Calculated properties

* Zn<sub>4</sub>Ir<sub>3</sub> (space group R-3m): HISS calculated VBM–CBM gap 0.0 eV